Computed values

DFT-r2SCAN run on cubic CSn7 (P-43m, No. 215) finished: DOS near EF (about ±0.4 eV) = 0.300 states/eV per atom
PBE+rVV10L run on tetragonal CsOs2O6 (I4_1/amd, No. 141), point defect N_O, 1 in every 24 substituted finished: DOS near EF (about ±0.4 eV) = 0.541 states/eV per atom
GFN1-xTB (tight binding) run on Si5C (P-6m2), Ga substituting for Si (site 3 of 5), 1 in 30 finished: DOS near EF (about ±0.4 eV) = 0.130 states/eV per atom
DFT-r2SCAN run on hcp copper, point defect Zn_Cu, -1.2% equibiaxial strain parallel to (0001), Zn doping level 6.25% finished: DOS near EF (about ±0.4 eV) = 0.296 states/eV per atom
WC run on monoclinic Ag5CuSn2 (Pm, No. 6), point defect Au_Ag (site 2 of 5), (001) biaxial strain ε∥ = +0.8% (ordered-cell indexing), 10% Au finished: DOS near EF (about ±0.4 eV) = 0.259 states/eV per atom
DFT-r2SCAN run on CaCu5-type lanthanum pentanickel finished: DOS near EF (about ±0.4 eV) = 0.869 states/eV per atom, spin polarisation of the electronic states near the Fermi level = -55.22 %, maximum spin magnetic moment on a single atom = 0.465 Bohr magnetons
rev-vdW-DF2 run on trigonal Hf4TaS6Te4 (P-3m1, No. 164), point defect Cl_Te (site 2 of 2), 1 in every 16 substituted finished: DOS near EF (about ±0.4 eV) = 0.360 states/eV per atom
DFT-PBE run on Sc3In2Ga3 (P-6m2) finished: DOS near EF (about ±0.4 eV) = 0.787 states/eV per atom
DFT-r2SCAN run on trigonal Co2NiSi6 (P-3m1, No. 164), point defect As_Si (next to 1 Co and 3 Ni), As doping level: 4.17% finished: DOS near EF (about ±0.4 eV) = 0.220 states/eV per atom
DFT-PBEsol run on orthorhombic WTi3O8 (Cmmm, No. 65), point defect Hf_Ti (site 1 of 2), 1 in every 6 substituted finished: DOS near EF (about ±0.4 eV) = 0.440 states/eV per atom
DFT-PBE run on cubic MoCoSi (F-43m, No. 216), point defect Ru_Co, Ru doping level: 25% (remark: doubtful) finished: DOS near EF (about ±0.4 eV) = 0.827 states/eV per atom
DFT-PBE run on cubic potassium hexachlorotungstate(IV) (Fm-3m, No. 225) (remark: doubtful) finished: DOS near EF (about ±0.4 eV) = 0.776 states/eV per atom
PBE+D3 run on AlB2P2As (Cm), Si substituting for P (4-fold site), under +3% of biaxial strain in the (10-10) plane (on the ordered crystal's own axes), 1 in 8 finished: DOS near EF (about ±0.4 eV) = 0.189 states/eV per atom
PW91 run on orthorhombic Cu3Al5 (Pmm2, No. 25), point defect Al_Cu[0] (site 1 of 2), 32 atoms per supercell finished: DOS near EF (about ±0.4 eV) = 0.335 states/eV per atom
DFT-PBEsol run on cubic Hf4Ni7Ge6 (Im-3m, No. 229) finished: DOS near EF (about ±0.4 eV) = 0.737 states/eV per atom
PW91 run on orthorhombic titanium monosilicide (Cmmm, No. 65), point defect Nb_Ti, Nb doping level: 12.5% finished: DOS near EF (about ±0.4 eV) = 0.589 states/eV per atom
DFT-PBE run on silver subfluoride (Ag2F) finished: DOS near EF (about ±0.4 eV) = 0.129 states/eV per atom
DFT-PBE run on WVSe2Te2 (P-6m2) finished: DOS near EF (about ±0.4 eV) = 0.262 states/eV per atom, spin polarisation of the electronic states near the Fermi level = -30.15 %, maximum spin magnetic moment on a single atom = 1.370 Bohr magnetons
DFT-PBEsol run on gold, point defect O_i[0], 27 atoms per supercell finished: DOS near EF (about ±0.4 eV) = 0.265 states/eV per atom
r²SCAN+rVV10 run on rhombohedral K2Pb3P (R-3m, No. 166) (remark: doubtful) finished: DOS near EF (about ±0.4 eV) = 0.395 states/eV per atom
PBE+D3(BJ) run on hexagonal MoVS4 (P-6m2, No. 187), point defect Sb_S (next to 3 Mo), 1 in every 16 substituted finished: DOS near EF (about ±0.4 eV) = 0.484 states/eV per atom, spin polarisation of the electronic states near the Fermi level = -13.47 %, net magnetic moment of the simulation cell (spin only) = 2.064 Bohr magnetons, maximum spin magnetic moment on a single atom = 0.492 Bohr magnetons
RPBE run on tetragonal WRe2O9 (P4/mmm, No. 123) finished: DOS near EF (about ±0.4 eV) = 0.159 states/eV per atom
DFT-PBE run on cubic Co3RhAl4 (Im-3m, No. 229), point defect Fe_Al, 1 in every 16 substituted (remark: doubtful) finished: DOS near EF (about ±0.4 eV) = 0.456 states/eV per atom, net magnetic moment of the simulation cell (spin only) = 6.198 Bohr magnetons, maximum spin magnetic moment on a single atom = 2.910 Bohr magnetons
optB86b-vdW run on trigonal NbSn2S4Se2 (P3m1, No. 156), point defect S_Se[0] (next to 3 Nb), 36 atoms per supercell finished: DOS near EF (about ±0.4 eV) = 0.261 states/eV per atom
DFT-r2SCAN run on trigonal TaNbN (P31m, No. 157), point defect v_N[0] (site 2 of 2), 27 atoms per supercell finished: DOS near EF (about ±0.4 eV) = 0.432 states/eV per atom
rev-vdW-DF2 run on NbPtSSe3 (P3m1) finished: DOS near EF (about ±0.4 eV) = 0.421 states/eV per atom
DFT-PBE run on tetragonal rhodium dioxide (P4_2/mnm, No. 136), point defect H_i[0], 24 atoms per supercell finished: DOS near EF (about ±0.4 eV) = 0.535 states/eV per atom
DFT-PBEsol run on orthorhombic Fe4Co6MnNi5 (Fmmm, No. 69) finished: DOS near EF (about ±0.4 eV) = 1.038 states/eV per atom, spin polarisation of the electronic states near the Fermi level = -36.70 %, maximum spin magnetic moment on a single atom = 2.714 Bohr magnetons
DFT (LDA) run on monoclinic Nb4CN3 (Cm, No. 8) finished: DOS near EF (about ±0.4 eV) = 0.357 states/eV per atom
DFT-r2SCAN run on tetragonal Ni4AgZn5 (P4/mmm, No. 123), point defect Fe_Ni (site 2 of 2), Fe doping level: 25% finished: DOS near EF (about ±0.4 eV) = 0.397 states/eV per atom, spin polarisation of the electronic states near the Fermi level = -15.24 %, net magnetic moment of the simulation cell (spin only) = 2.46 Bohr magnetons, maximum spin magnetic moment on a single atom = 2.971 Bohr magnetons
DFT-PBEsol run on orthorhombic PtPdGeSi (Pmn2_1, No. 31), point defect Ga_Ge, Ga doping level: 25% finished: DOS near EF (about ±0.4 eV) = 0.247 states/eV per atom
DFT-PBE run on Si13C3 (Pm) finished: DOS near EF (about ±0.4 eV) = 0.111 states/eV per atom